Computed values

Q: What does r2SCAN+rVV10 give for a surface O atom (bonded to H and 2 Zn; 0.1 Å above the adsorbate-free surface's top heavy atom; one of 2 alike) beside the adsorbed product of the step O-H* + Sn(tBu)(NMe2)3 → O-Sn(tBu)(NMe2)2* + HNMe2 on hydroxylated (0001) surface of wurtzite ZnO with 5.6 bridging OH groups per nm² (coverage 0.92 per nm²) (remark: the slab has an unscreened polarization field; the product may have lower forms)?
A: The bond length O-H is 0.97 Å, the shortest bond length O-Zn is 2.03 Å and the longest bond length O-Zn is 2.04 Å.